DFT results

| Crystal | Space group | System | Theory | Remark | Change in unrelaxed cleavage energy per Ni atom with respect to the pristine crystal [eV] | σ_max of the rigid traction–separation curve (estimated at the r²SCAN peak position) [GPa] | Estimated change in peak cohesive stress (σ_max − σ_max,pure)/σ_max,pure at the r2SCAN peak-traction opening [%] |
|---|---|---|---|---|---|---|---|
| gold (Au) | Fm-3m | (111) cleavage through a layer of substitutional Ni on Au sites, Ni areal density 3.39 nm⁻², i.e. 1 per 4 in-plane primitive cells, uncharged cell, interlayer spacing 2.38 Å at the cut | PBEsol on rescaled r2SCAN geometries | not checked against measurements; may be of another magnetic state | 0.62 | 18.7 | 21.3 |